Calculated properties

| Crystal | Symmetry | Case | Method | Result | measured |
|---|---|---|---|---|---|
| GaInNSb | Cm | - | rVV10 | E<sub>form</sub> 0.06 eV per atom | - |
| Hf2SSe3 | - | sheet | HSE03 | computed bandgap energy 1.04 eV | - |
| TaMoSe<sub>4</sub> | - | two-dimensional crystal | PBE | nearest-neighbor distance averaged over all atoms 2.569 angstrom; thickness between the outermost atoms 3.353 angstrom; lattice constant a 3.406 angstrom; b lattice parameter 5.906 angstrom; mean Ta-site bond distance (CN = 6) 2.592 angstrom | - |
| Zr2TiVSi4 | Pmm2 | at 3 GPa | AM05 | mean atomic volume 15.5 A^3/atom | - |
| wurtzite H<sub>4</sub>NF | - | (0001)-plane biaxial strain: -1% | PET-OMat-S (machine-learned potential) | strain energy 0.200 meV/atom; avg. in-plane stress (+ = tension) -0.288 GPa | - |
| In<sub>2</sub>BN<sub>3</sub> | P6<sub>3</sub>mc | - | LDA | harmonic mean of the directional hole effective masses 0.201 m₀ | - |
| Sn<sub>2</sub>Ag<sub>3</sub>Co<sub>3</sub> | R3m | moments aligned ferromagnetically | r2SCAN | computed bandgap energy 0.00 eV | - |
| rhombohedral CrBr<sub>3</sub> | - | -1.5% (0001) biaxial strain, out-of-plane dimension fixed | rev-vdW-DF2 | magnetic moment 0.75 Bohr magnetons per atom | unstrained CrBr3 (BiI3 type, R-3): saturation moment per atom 0.75 μB (saturation magnetization, easy axis c) |
| Sn<sub>2</sub>YKO<sub>6</sub> | I-42m | - | PBEsol | E<sub>form</sub> -2.17 eV per atom | - |
| MgH<sub>2</sub> | Imma | C2/m symmetry prior to optimization | PBE | energy difference ΔE vs. the rutile-type polymorph 109.8 meV/atom | - |
| AlIn<sub>2</sub>Sc<sub>2</sub>N<sub>5</sub> | R3m | - | r2SCAN+rVV10 | harmonic mean of the directional hole effective masses 0.578 m₀ | - |
| Ga<sub>2</sub>FeS<sub>4</sub> | - | two-dimensional crystal, strained +1.5% along both in-plane axes | PBEsol | workfunction 4.37 eV | - |